Simulation summary

formula & symmetry & case & method & remark & result \\
\hline
amorphous In-Zn oxide (In:Zn = 5:1) & - & O atom (bonded to 3 In and 1 Zn at 1.92 to 2.50 Å), defect-free, quenched sample 2 & r²SCAN & such values missed their lab check; a learned potential made the glass & ¹⁷O NMR quadrupolar coupling parameter C_Q -1.60 MHz; EFG tensor asymmetry 0.76 \\
gaseous ReO3Me & - & - & PBE0-D3(BJ) & - & Re-O internuclear separation (center-ligand) 1.690 angstrom; Re-C internuclear separation (center-ligand) 2.067 angstrom; q(Re) of the central atom, IAO 1.98 e; QTAIM charge on the central Re 2.70 e \\
amorphous HfO2 with 6.7 OH per nm² & - & reaction O-[C6H11]* + HfCl4 → O-HfCl3* + [C6H11]Cl at a full inhibitor layer of 3-hexyne (bound by hexyne + H* → C6H11*; 2.5 per nm²), 1.19 nm² cell & optB88-vdW//r²SCAN+rVV10 & not checked against measurements; one patch of a glass that a learned potential made & E(adsorbed products) − E(separated reactants) -0.97 eV \\
the gas-phase reaction SiMe3Cl + H2O → SiMe2Cl(OH) + CH4 & - & - & ωB97M-V//PBE0-D3(BJ) & - & enthalpy of reaction at 298 K -103.6 kJ/mol; reaction Gibbs energy, ΔrG, at T = 298 K and p = 1 bar -105 kJ/mol; reaction Gibbs energy, ΔrG, at T = 500 K and p = 1 bar -106 kJ/mol; reaction Gibbs energy, ΔrG, at T = 700 K and p = 1 bar -106 kJ/mol \\
bare Ru(0001) slab & - & reaction [C2H3O2]* + Hf(NEtMe)4 → NEtMe* + [C2H3O2]Hf(NEtMe)3* (Hf(NEtMe)4 = tetrakis(ethylmethylamido)hafnium) at a full inhibitor layer of acetic acid (bound by AcOH → C2H3O2* + ½ H2; 7.6 per nm²), slab cell with a surface area of 1.57 nm² & optB88-vdW//r²SCAN+rVV10 & not checked against measurements; a surface atom is drawn up, over an unknown barrier; from a constrained structure, not a true saddle & TS energy relative to separated reactants 5.50 eV; activation barrier relative to the adsorbed state 6.42 eV \\
orthorhombic Pca2₁ ZrO2 & - & stress-free, single domain, axis 1 the long one and 3 along the polarization as counted from fluorite & DFT-LDA & not checked against measurements & d33 -3.5 pm/V; d31 -0.7 pm/V; d32 -2.9 pm/V; d15 -2.0 pm/V; d24 8.9 pm/V; d33,f (clamped film, along c) -4.76 pm/V \\
gas-phase ion-pair formation e⁻ + SiEt2Cl → SiEtCl⁻ + C2H5⁺ + e⁻ & - & - & B2GP-PLYP-D3(BJ)//ωB97X-D3(BJ) & not checked against measurements & 0 K thermochemical threshold energy 9.46 eV \\
a-SiO2 with CH3 bonded to surface Si at 4.1 groups/nm² & - & C atom (in C2H6Al; bonded to 3 H and Al; one of 2 alike) of reacted AlMe3 (split into C2H6Al (on O) and CH3 (on Si)), 0.69 nm⁻² coverage & r²SCAN ΔSCF on r²SCAN+rVV10 geometries & not checked against measurements; one small patch, and a learned potential made the glass; other products may be lower & chemical shift of the carbon 1s binding energy relative to carbon bound to 3 H and Al in vapour-phase trimethylaluminium -0.49 eV; initial-state C 1s binding-energy shift vs. C bound to 3 H and Al in gas-phase trimethylaluminum 0.19 eV; final-state (screening) part of the C 1s shift (relative to C bonded to 3 H and Al in gaseous AlMe3) -0.68 eV \\
gas-phase reaction Al(CH3)3 + Si(OH)2(OSiH3)2 → Al(OSi(OH)(OSiH3)2)(CH3)2 + CH4 & - & second reactant: a molecular model of a geminal silanol; surface modeled: silica & transition-state theory with Eckart tunneling on r²SCAN-D4//ωB97X-D3(BJ) & not checked against measurements; overstated, as the saddle lies below the reactants & log10(k∞/cm³ molecule⁻¹ s⁻¹) at 100 °C -10.1; log10(k∞/cm³ molecule⁻¹ s⁻¹) at 200 °C -11.1; log10(k∞/cm³ molecule⁻¹ s⁻¹) at 300 °C -11.8; log10(k∞/cm³ molecule⁻¹ s⁻¹) at 400 °C -12.3 \\
BN & F-43m & Ni on B's site, neutral, 3 unpaired electrons, 1e20 defects/cm³ & HSE06 (partly with r²SCAN force constants) + T-matrix and Boltzmann transport & the same calculation in r2SCAN missed its lab check; leaves out scattering by the defect's spin or reorientation; from a small supercell, whose images affect the defect strongly & phonon thermal conductivity at 200 K 600 W m-1 K-1; phonon thermal conductivity at 400 K 338 W m-1 K-1; phonon thermal conductivity at 600 K 285 W m-1 K-1 \\
dissociative (e,2e) reaction of gas-phase ReO2(NH2) leading to neutral ReO(NH2) and the O⁺ ion & - & - & r²SCAN-D4//ωB97X-D3(BJ) & not checked against measurements & 0 K thermochemical threshold energy 21.16 eV \\
single Sn atom on free-standing ML 1H-WS2 with an in-plane S divacancy, both vacancies in the top face at adjacent sites & - & - & RPBE on r²SCAN+rVV10 geometries & the same calculation in r2SCAN+rVV10 missed its lab check & adsorption energy at the most stable site, relative to the isolated atom (positive = bound) 2.20 eV; energy at the top of the pass-through barrier, relative to the atom far from the sheet 3.38 eV; energy change from an adatom on the pristine sheet to the most stable site -1.73 eV; energy relative to an adatom on the pristine sheet at the transition state for passing through 3.85 eV \\
the gas-phase dissociation TaCl5(NHMe2)⁻ → TaCl4(NHMe2) + Cl⁻ & - & - & ωB97M-V//ωB97X-D3(BJ) & not checked against measurements & energy of dissociation at 0 K 2.41 eV \\
Al(CH3)2Cp adsorbed on Al/Ir-terminated IrAl(110) & - & - & RPBE//rev-vdW-DF2 & the same calculation in rev-vdW-DF2 missed its lab check on binding energies & harmonic free energy of adsorption at 10 Pa and 200 °C 0.47 eV; harmonic free energy of adsorption at 10 Pa and 300 °C 0.81 eV; harmonic free energy of adsorption at 10 Pa and 400 °C 1.15 eV \\
gaseous ZrO & - & name: zirconium monoxide & binary-encounter-Bethe (BEB) theory on Hartree-Fock orbitals with an ωB97M-V threshold & not checked against measurements; its ionization threshold is unsure; Hartree-Fock's electronic state may differ from DFT's; a ground state's spin is unsure; spin-contaminated & total electron-impact ionization cross section at 8 eV 0.663 Å²; total electron-impact ionization cross section at 10 eV 1.61 Å²; total electron-impact ionization cross section at 12 eV 2.36 Å²; total electron-impact ionization cross section at 15 eV 3.52 Å²; total electron-impact ionization cross section at 20 eV 5.02 Å²; total electron-impact ionization cross section at 30 eV 6.49 Å² \\
cyclo[CH(SiI3)CHCHCHCH]* decomposition to (Cp)* and SiI3* over Si-terminated TiSi(210) (indexed with b < c < a) & - & - & harmonic transition-state theory on RPBE//rev-vdW-DF2 & an adsorbate has partly split; close to its periodic image, so may depend on the cell's size; a lower minimum than the products' lies just after the saddle & log10(k_rev/s⁻¹) at 300 °C, per site at unit coverages -5.1 \\
unsupported (001) nanosheet comprising 6 cationic layers of orthorhombic Pca21-HfO2 & - & polar c axis, 1×2 cell, 2 OH⁻ on the P+ face, 2 H⁺ on the P− face and 1 Ce_Hf per 52 Å², Ce in the P+ surface cation layer & LDA on r²SCAN+rVV10 geometries & not checked against measurements; sensitive to the arrangement of H & doping-induced shift of the vacuum level at the positive polar face relative to that at the negative polar face 0.01 eV \\
SiI4 adsorbed on the Si-terminated Mo3Si(110) surface & - & - & detailed balance with unit sticking on r²SCAN+rVV10//rev-vdW-DF2 & the same calculation in rev-vdW-DF2 missed its lab check on binding energies; some starts fell apart, so it may be short-lived & desorption rate constant at 200 °C, log10(k/s⁻¹) -8.3; desorption rate constant at 300 °C, log10(k/s⁻¹) -3.9; desorption rate constant at 400 °C, log10(k/s⁻¹) -0.9 \\
12-cation-layer free-standing (100) slab of NaCl-type GaN (Fm-3m) & - & bare surfaces & LDA on r²SCAN+rVV10 geometries & not checked against measurements & E_surf (mean of both faces) 1.25 J/m^2; relative energy (bulk P63mc wurtzite taken as zero) 988.0 meV per cation; energy of the crystal that it was cut from relative to the bulk wurtzite (P63mc) phase 872.5 meV per cation; abs(E_vac(top face) − E_vac(bottom face)) 0.00 eV \\
MgO & Fm-3m & sulfur at the oxygen position & HSE & a charge may not be stable; the host's gap may be too narrow & ε(3+/+) − Ev 0.00 eV; Ec − ε(3+/+) 6.53 eV \\
Si40O40N18C10H14 model of amorphous SiOCN with 11 at.% hydrogen & - & reaction Si-N + H2 → Si-H + H-N of one molecule with one Si-N bond, at one 1.74 Å bond picked for a low transition state, with the attacked Si bonded to 1 O, 1 N and 2 C, and the leaving N to 1 H and 2 Si at angles of 113° and 121° to the bond & PBE0-D3(BJ) on r²SCAN+rVV10 geometries & the glass is a bond-switching model; the highest of 2 saddles & computed Eg (Γ point, TS) 6.23 eV \\
amorphous phase of In-Ga-Zn-O with 1:1:4 cation stoichiometry & - & O atom (neighbours Zn at 2.01 Å (which has 4 O), Zn at 2.02 Å (4 O), Zn at 2.05 Å (4 O), Zn at 2.07 Å (4 O); 1.93 Å from the defect) at an O vacancy (charge +2; the missing O was bonded to 4 Zn; nearest metals Zn at 2.0 Å, Zn at 2.1 Å, Zn at 2.2 Å, Zn at 2.8 Å and Zn at 3.3 Å) & r²SCAN & such values missed their lab check; a learned potential made the glass & ¹⁷O NMR quadrupolar coupling parameter C_Q 1.19 MHz; EFG tensor asymmetry 0.57 \\
θ-Al2O3 & - & vacant oxygen site, charge -1, spin 1/2, on the O site with 3 Al at a mean 1.79 Å, about Cs symmetry, nucleus: Al with 5 O at 1.89 to 2.07 Å, with the most spin & HSE & - & ²⁷Al quadrupolar coupling constant -5.94 MHz; asymmetry parameter of the electric-field-gradient (EFG) tensor 0.85; Voronoi atomic spin population ρ 0.277 electrons; local s-channel spin population (PAW-sphere projection) 0.083 electrons; net p-electron spin within the atom's projector augmented-wave sphere 0.052 electrons; atomic d spin population ρd (PAW sphere) 0.007 electrons \\
monoclinic Ga2O3 & - & sodium at the gallium position, direction-averaged, octahedral Ga position, defect charge -2, N_defect = 1 x 10^20 cm^-3, carrier scattering of phonons omitted & PBEsol (partly with r²SCAN force constants) + T-matrix and Boltzmann transport & the same calculation in r2SCAN missed its lab check on dopants that give free carriers & phonon thermal conductivity at 300 K with the defect's mass mismatch but unchanged force constants 16.4 W m-1 K-1 \\